Simulation summary

## CsFe2S3 (Cmcm)
hybrid DFT (HSE06) results
theoretical least direct gap: 2.48 eV

## ordered Ta0.75Nb0.25Mo2 (Immm)
DFT (r2SCAN) results
width of hyperbolic range: 0.00 eV
mean interband ε2 from 800 to 2500 nm: 38

## Cs6Po2Se (Immm)
r2SCAN+rVV10 results
electron effective mass: 0.32 m_e

## Ge(BF4)2 (C2)
r2SCAN+rVV10 results
electrons per atom (filled shells, Ge 4s): 1.8
band centre from the valence band top (filled shells, Ge 4s): -3.18 eV
electrons per atom (filled shells, Ge 4p): 0.8
band centre from the valence band top (filled shells, Ge 4p): -3.75 eV
electrons per atom (filled shells, B 2p): 0.8
band centre from the valence band top (filled shells, B 2p): -5.36 eV

## FrPbBi (Imm2)
r2SCAN+rVV10 shifted to the HSE06 gap results
refractive index at long wavelengths: 3.75
electronic permittivity: 14.1
refractive index at 589 nm: 4.68
birefringence at long wavelengths: 0.316
birefringence at 589 nm: 1.723
onset of direct absorption at 1 per μm: 1.20 eV

## tetragonal Mo2B (I4/mcm)
DFT (r2SCAN) results
interband ε2 (0.5 eV): 58
interband ε2 (0.75 eV): 31
interband ε2 (1 eV): 27
interband ε2 (1.25 eV): 29
interband ε2 (1.5 eV): 26
interband ε2 (2 eV): 27

## Ti6Al7 (R-3m)
DFT (r2SCAN) results
formation energy: -0.4 eV/atom

## Hf3Ge2 (P4/mbm)
DFT (r2SCAN) results
mean interband ε2 from 800 to 2500 nm: 29